DFT results

1. Zn2TiSnO6 (R3): r2SCAN mixing energy relative to ZnTiO3 and ZnSnO3 in the R3c structure 12.47 meV/atom